First-principles data

compound & space group & case & theory & energy of substitution [eV] \\
\hline
laitakarite (Bi4Se3) & R-3m & Lu substituting for Bi (3-fold site), 1 in 16 & r2SCAN+D3(BJ) & -0.8 \\